- gaseous V(SH)2, name: bis(sulfanyl)vanadium: ωB97M-V//ωB97X-D3(BJ) (remark: spin-contaminated) V 3d share of the orbital emptied by vertical ionization 76 %, V 4s share of the orbital emptied by vertical ionization 17 %, S 3p share of the orbital emptied by vertical ionization 6 %, root-mean-square radius of the orbital emptied by vertical ionization 1.2 Å
- gaseous VO(NH2), name: amidooxovanadium: ωB97M-V//ωB97X-D3(BJ) (remark: spin-contaminated) V 3d share of the orbital emptied by vertical ionization 74 %, N 2p share of the orbital emptied by vertical ionization 19 %, root-mean-square radius of the orbital emptied by vertical ionization 1.3 Å
- gaseous VBr4, name: vanadium tetrabromide: ωB97M-V//ωB97X-D3(BJ) V 3d share of the orbital emptied by vertical ionization 68 %, Br 4p share of the orbital emptied by vertical ionization 29 %, root-mean-square radius of the orbital emptied by vertical ionization 1.5 Å
- gaseous VOF, name: fluorooxovanadium: ωB97M-V//ωB97X-D3(BJ) V 3d share of the orbital emptied by vertical ionization 94 %, root-mean-square radius of the orbital emptied by vertical ionization 0.9 Å
- gaseous VO(OH), name: hydroxooxovanadium: ωB97M-V//ωB97X-D3(BJ) V 3d share of the orbital emptied by vertical ionization 94 %, root-mean-square radius of the orbital emptied by vertical ionization 0.9 Å
- gaseous VCl2, name: vanadium dichloride: ωB97M-V//ωB97X-D3(BJ) V 3d share of the orbital emptied by vertical ionization 62 %, V 4s share of the orbital emptied by vertical ionization 27 %, Cl 3p share of the orbital emptied by vertical ionization 10 %, root-mean-square radius of the orbital emptied by vertical ionization 1.4 Å